DFT results

When solid La(diglyme)(hfac)3 (disordered molecular solid treated as ordered, P21/c symmetry, primitive cell of 4 formula units, packing assumed from the corresponding praseodymium compound) is calculated with r2SCAN+rVV10//rev-vdW-DF2 (remark: the same calculation in rev-vdW-DF2 missed its lab check on differences between like compounds), the ΔE_sub (static, no vibrations) is 189.3 kJ mol⁻¹ and the latent heat of sublimation at 298 K, estimated by subtracting 2RT from the static energy is 184.3 kJ mol⁻¹.

When a Zn atom (bonded to 4 O and 1 H; to 4 O without the defect; 2.24 Å from the defect) at interstitial H (charge -1; as H on metal; nearest metals Zn at 1.6 Å, Ga at 2.0 Å, Zn at 2.2 Å, Zn at 2.8 Å and Ga at 2.9 Å) in amorphous InGaZnO4 quenched at 3 K/ps is calculated with HSE06 on r2SCAN geometries (remark: such values missed their lab check; a learned potential made the glass; usually not the lowest form at this charge), the C_Q(⁶⁷Zn) is 33.4 MHz.

We ran HSE06 + transition-state theory with a kT/h prefactor on non-defect In-O bond near the interface of a-In3GaZn2O8 covered by a-Al2O3 (3.3 Å into the amorphous In3GaZn2O8 from interface 2, total charge 0, reaction: In-O + H2O → In-OH + H-O) (remark: one path at one site in one model; an end point may not be fully relaxed; not checked against measurements) and found that its log₁₀ of the forward reaction rate (s⁻¹) including zero-point energy at 125 °C is 9.7, its log₁₀ of the forward reaction rate (s⁻¹) including zero-point energy at 400 °C is 11.2, its zero-point-corrected log10 of the reverse reaction rate in s⁻¹ at 125 °C is 5.3 and its zero-point-corrected log10 of the reverse reaction rate in s⁻¹ at 400 °C is 8.6.

When a NiCl2/purge/SiH4/purge thermal ALD cycle for Ni2Si on δ-Ni2Si(100) (Ni-terminated, axes ordered b < a < c) (doses: 10 Pa for 2 s then 100 Pa for 10 s, with 5 s purges) is calculated with a mean-field microkinetic model on r2SCAN+rVV10//rev-vdW-DF2 (worse than guessing on published processes) (remark: this model missed its lab check; growth from the precursor alone may be false; some by-products' volatility is assumed; saturation is unsure, as dense layers rebuild the surface; unlimited, CVD-like growth from an endless supply of gas, off the film's composition; the amount may depend on the film's assumed reach), the net Ni gain per ALD cycle at a substrate temperature of 400 °C is 52 atoms/nm² and the net Si gain per ALD cycle at a substrate temperature of 400 °C is 100 atoms/nm².

We ran DFT (r2SCAN) on Th at the Ir/β-Si3N4 coincidence phase boundary, (111) plane of Ir against (0001) plane of β-Si3N4 (1 solute per 1.60 nm², 25:3 surface unit cell match, twist angle 30°, Si3N4 strain 3.2% and 3.2%) (remark: this method missed its lab check; an idealized interface, with no sites tried inside the Si3N4; includes a transfer of charge that parted faces wouldn't have) and found that its free-surface minus interface segregation energy per solute atom (Rice-Wang, negative = embrittling), with the solute on the Si3N4 fracture surface is 2.14 eV and its ΔW_sep/A, solute on the Si3N4 fracture surface is 0.21 J/m2.

We ran DFT (PBEsol) on TiO2 in the anatase structure (film with 0% equibiaxial strain in the (001) plane, I41/amd symmetry, undistorted anatase axes ordered a ≤ b) (remark: the same calculation in r2SCAN+rVV10 missed its lab check; r2SCAN+rVV10 missed a lab check of how strain shifts anatase's soft mode) and found that its soft-mode frequency ωs in the a direction is 226 1/cm, its ω_soft (E ∥ b) is 226 1/cm, its soft phonon frequency for polarization along c is 326 1/cm, its soft-mode fraction of the ionic dielectric tensor component ε_ion,aa is 0.82, its soft-mode fraction of the ionic dielectric tensor component ε_ion,bb is 0.82 and its fraction of the c-axis ionic permittivity due to the soft mode is 1.

We ran DFT (r2SCAN) on an H atom (of a hydroxyl; nearest O at 1.010 and 1.67 Å; its O has Ga at 1.89 Å (which has 4 O), In at 2.16 Å (6 O)) at interstitial H (charge -1; as a hydroxyl; nearest metals Ga at 2.4 Å, Ga at 2.5 Å, In at 2.6 Å, Zn at 3.0 Å and In at 3.1 Å) in amorphous In-Ga-Zn-O (In:Ga:Zn = 5:1:3) (remark: such values missed their lab check, which had only other elements; a learned potential made the glass; it may ionize in a larger cell; metals trap two of the electrons, and in HSE06 such forms are almost never as stable as charge +1; includes a lasting rearrangement of the glass) and found that its ²H QCC (C_Q) is 0.170 MHz and its EFG asymmetry parameter η is 0.14.

We ran ωB97M-V//r2SCAN+rVV10 with a CCSD(T) cluster correction on the reaction O-H* + AlCl3 → O-AlCl2* + HCl (first ligand exchange) on amorphous SiO2 with a surface OH concentration of 4.1 per nm² (surface supercell of 1.45 nm²) (remark: not checked against measurements; one patch of a glass that a learned potential made) and found that its energy of adsorption before reaction, with negative values for bound states is -1.82 eV, its energy of reaction between isolated reactants and isolated products is -0.96 eV, its reaction energy ΔE, separated reactants → adsorbed products (before desorption) is -1.18 eV and its desorption energy E_des (gaseous product) is 0.21 eV.

We ran hybrid DFT (HSE06) on H_i near the a-Al2O3/a-InGa3Zn2O8 interface (host a-InGa3Zn2O8, depth from interface 2: 0.1 Å, bonded neighbors: 1 O at q = +1, 1 Ga and 1 In at q = -1, Fermi level: VBM of a-InGa3Zn2O8, reservoir: H2 molecules) (remark: one site in one model; not checked against measurements) and found that its E_f (q = -1) is 4.01 eV.

We ran DFT (r2SCAN) on Ir in Fm-3m, cubic (under (111)[1-10] shear, all other stress components relaxed) and found that its ρv² of the slowest elastic wave under 10.5% shear strain is 105.8 GPa.

We ran r2SCAN-D4//ωB97X-D3(BJ) on the gas-phase dissociation Mo(NtBu)2Me → Mo(NtBu)Me + NtBu (remark: not checked against measurements; the double hybrid and the other functionals disagree) and found that its bond strength (BDE, 0 K) is 4.74 eV.

We ran ωB97M-V/SMD//B3LYP-D4 on the intermediate in the aqueous cleavage of the In-N bond of In(OH)2(H2O)-NHIn(OH)2(H2O) (a cluster model of InN) by HF with H3O⁺ (3 further explicit waters, etchant at 1 mol/L, its parts already together, a path on which the metal first binds the new group; at this point: with the bond whole and a new group other than water on the metal) and found that its Wiberg index of the scissile In–N bond to the leaving group is 0.44, its intrinsic atomic orbital partial charge on the central indium atom is 1.59 e, its IAO partial charge of the leaving nitrogen atom is -1.00 e and its Wiberg bond order (WBO) of the new indium–fluorine bond is 0.46.